Computed values

Q: What does DFT-PBE give for a sheet of Sb2S3?
A: The ionization potential is 5.91 eV.

Q: What does SevenNet-0 (machine-learned potential) give for VMoN2 [R-3m] (remark: without LO-TO splitting)?
A: The highest phonon wavenumber at q = 0 (without LO–TO splitting) is 501 cm-1.

Q: What does DFT-PBE give for cubic perovskite CdHfO3 (remark: doubtful: it includes the strain energy of another functional's geometry)?
A: The formation energy is -2.16 eV atom⁻¹.

Q: What does WC give for Ti6BSi2 [P-62m] (+0.8% biaxial strain in the (0001) plane)?
A: The electronic DOS in a window of about ±0.2 eV centered on the Fermi energy is 0.648 states/eV per atom.

Q: What does DFT-PBE give for CdZnS2 [No. 156] (-0.75% uniaxial strain along [1-100])?
A: The hole conductivity effective mass (directional harmonic mean) is 0.416 m_e, the E(ε) − E(0) is 0.296 meV per atom and the applied uniaxial stress (σ > 0 for tension) is -0.454 GPa.

Task: estimate the DFT (r2SCAN) result for CaMgFeH6 [No. 216].
Answer: arithmetic mean of the Voigt and Reuss shear moduli 50.04 GPa, isotropic Young's modulus in the Voigt–Reuss–Hill (VRH) scheme 122.0 GPa, single-crystal elastic constant C11 160.3 GPa, single-crystal elastic constant C12 28.60 GPa and single-crystal elastic constant C44 41.59 GPa

Q: What does DFT (LDA) give for Sn2Pt3Se10 [P-3m1] (remark: doubtful: it includes the strain energy of another functional's geometry)?
A: The formation energy is -0.38 eV atom⁻¹.

Task: estimate the GFN1-xTB (tight binding) result for 2H-WSe2 [No. 194] (-3.6% uniaxial strain along [0001]).
Answer: calculated energy gap 0.88 eV
Experiment gives unstrained WSe2 (P63/mmc) a band gap of 1.2 eV (indirect).